Simulation summary

compound & space group & system & theory & remark & result \\
\hline
NbSi₂ & P6₂22, #180 & vacancy-mediated migration of Mo, occupying the Nb lattice site, associated with a missing Nb atom & PBEsol on r2SCAN geometries & not checked against measurements & solute-vacancy binding energy (positive if they attract) 0.19 eV \\
amorphous Ga2O3 & - & O atom (bonded to 3 Ga; 2.63 Å from the defect) at an O vacancy (charge +2; the missing O was bonded to 3 Ga; nearest metals Ga at 2.1 Å, Ga at 2.1 Å, Ga at 2.2 Å, Ga at 3.1 Å and Ga at 3.1 Å) & r2SCAN meta-GGA & such values missed their lab check; a learned potential made the glass & quadrupole coupling C_Q of ¹⁷O 6.71 MHz; field-gradient asymmetry η 0.23 \\
amorphous indium silicon oxide (In:Si = 5:1 in atomic ratio) with interstitial hydrogen & - & - & HSE06 (relaxed in HSE06) + transition-state theory with r2SCAN prefactors & a learned potential made the glass; the activation energy is too high, to judge by measurements on In-Ga-Zn oxides & standard deviation over samples of the activation energy of the defect's diffusivity (charge +1, 100 to 400 °C) 0.18 eV \\
CaF₂ & Fm3̄m, #225 & migration of the Ta interstitial, path: the lowest for long-range travel, charge +2 & DFT (PBEsol) & not checked against measurements & migration barrier 2.93 eV; migration volume (positive if pressure raises the barrier) 13.1 Å³ \\